Formula & Space group & Case & Theory & Remark & Result \\
\hline
Pd9SrBa2 & #12 & neutral Pd-site vacancy (site 1 of 3), 36-site supercell & r²SCAN & - & average outward movement of the atoms coordinating the defect site 0.054 angstrom; maximum displacement of a host atom from its unrelaxed position 0.095 angstrom \\
AgAuTi4 & #123 & neutral antisite Ag on the Ti sublattice (next to 4 Ag and 8 Ti), 24-site supercell & r²SCAN & - & average outward movement of the atoms coordinating the defect site 0.007 angstrom; maximum displacement of a host atom from its unrelaxed position 0.072 angstrom \\
Sn4Ge3 & P1 & neutral Ge vacancy (site 1 of 6), 28-atom cell & r²SCAN & doubtful: a label or description may not fit the structure that was computed & average outward movement of the atoms coordinating the defect site -0.528 angstrom \\
Cu2AuLa2 & #127 & neutral Au-site vacancy, 30-site supercell & r²SCAN & - & average outward movement of the atoms coordinating the defect site 0.158 angstrom; maximum displacement of a host atom from its unrelaxed position 0.171 angstrom \\
chromium diboride & #194 & neutral antisite Cr on the B sublattice (site 2 of 3), 48-site supercell & r²SCAN & - & average outward movement of the atoms coordinating the defect site 0.060 angstrom; maximum displacement of a host atom from its unrelaxed position 0.259 angstrom \\
Al3Ga2As4Sb & #44 & neutral antisite As on the Al sublattice (site 1 of 3), 30-site supercell & r²SCAN & - & average outward movement of the atoms coordinating the defect site 0.145 angstrom; maximum displacement of a host atom from its unrelaxed position 0.151 angstrom \\
PtTi6Te2 & #189 & neutral antisite Pt on the Te sublattice, 27-site supercell & r²SCAN & - & average outward movement of the atoms coordinating the defect site -0.067 angstrom; maximum displacement of a host atom from its unrelaxed position 0.106 angstrom \\
SrLaRu2Ge2 & P4mm & neutral Ru-on-La antisite, 24-atom cell & r²SCAN & - & average outward movement of the atoms coordinating the defect site -0.051 angstrom; maximum displacement of a host atom from its unrelaxed position 0.237 angstrom \\
Co12MoNb2Ta & #107 & neutral Co-site vacancy (site 2 of 4), 32-site supercell & r²SCAN & - & average outward movement of the atoms coordinating the defect site -0.010 angstrom; maximum displacement of a host atom from its unrelaxed position 0.090 angstrom \\
Bi2Sb2S3Te3 & #12 & neutral Te-site vacancy (6-fold site), 30-site supercell & r²SCAN+D3(BJ) & - & average outward movement of the atoms coordinating the defect site -0.139 angstrom; maximum displacement of a host atom from its unrelaxed position 0.147 angstrom \\
Sn4NbTa & #140 & neutral Sn-site vacancy, 24-site supercell & r²SCAN & doubtful: the result may have an error that comes from the set-up or the analysis & average outward movement of the atoms coordinating the defect site -0.009 angstrom \\
GaFe2CrC & #123 & neutral Cr-site vacancy, 30-site supercell & r²SCAN & - & average outward movement of the atoms coordinating the defect site -0.127 angstrom; maximum displacement of a host atom from its unrelaxed position 0.127 angstrom \\